Simulation summary

Task: estimate the M06-SX result for monoclinic calcium lanthanum iron oxide (CaLa₃Fe₄O₁₂) (Pm, monoclinic).
Answer: largest atomic spin magnetic moment 4.212 μB

Q: What does PET-MAD-S 1.6 (machine-learned potential) give for NaLiTaNbTe4 (C2/m)?
A: The E_f is -0.73 eV atom⁻¹.

Q: What does r²SCAN give for the (112̄0) surface plane of rhombohedral Ti₃MoC₃N (R3m, rhombohedral) (4.5 Å film)?
A: The work function is 3.95 eV.

Q: What does PBEsol give for a (110)-cut slab of intermetallic Ir₅CoAl₄ (about 8 Å thick, with Ni for the outermost Co)?
A: The total magnetic moment per atom is 0.18 Bohr magnetons per atom.

Task: estimate the r²SCAN result for the (100) surface plane of orthorhombic intermetallic Ba₃Al₂Sn₂ (Immm, orthorhombic) (9.1 Å film).
Answer: density of states N(E) averaged over approximately EF ± 0.2 eV 0.817 states/eV per atom

Task: estimate the PBEsol+DMFT result for a (100)-cut slab of cobalt silicide (Co₃Si) (about 8 Å thick).
Answer: highest long-lived on-site d-electron moment in the paramagnetic (PM) phase 0.607 μB, maximum instantaneous local moment of a d shell 1.542 μB and quasiparticle mass enhancement 1.877

Q: What does optB88-vdW give for an I-on-Se substitution (I_Se) (site 5 of 6) in monoclinic TaW₃S₂Se₆ (Pm, monoclinic) (1 in 12) (remark: doubtful: it includes the strain energy of another functional's geometry)?
A: The substitutional energy is 1.46 eV.

Q: What does PBEsol give for monoclinic calcium lead tin oxide (Ca₂PbSnO₆) (P2₁/c, monoclinic)?
A: The CBM effective mass is 0.47 mₑ.

Task: estimate the r²SCAN result for the (101̄0) surface plane of hexagonal intermetallic Mg₃La₃Pd₂In (P6̄2m, hexagonal) (6.5 Å film).
Answer: specific surface energy 0.99 J m⁻²

Task: estimate the HSE06 result for a neutral vacant Ag site (Va_Ag) in tetragonal intermetallic Sc₃Rh₂Ag (P4/mmm, tetragonal) (24-atom cell, from the pure elements) (remark: doubtful: it includes the strain energy of another functional's geometry).
Answer: E_form 1.19 eV

Task: estimate the r²SCAN result for the (001) surface of MgAgBi (P4/nmm) (6.9 Å film).
Answer: density of states N(E) averaged over approximately EF ± 0.2 eV 0.216 states/eV per atom

Q: What does PET-OMAD-S (machine-learned potential) give for Mg4IrPtIn2 (P-6m2)?
A: The elastic modulus C44 is 27.24 GPa, the Poisson's ratio (Hill) is 0.344, the polycrystalline P-wave velocity is 4.095 km s⁻¹, the transverse elastic wave velocity in the polycrystal is 1.999 km s⁻¹ and the Debye characteristic temperature from elastic data is 249.9 K.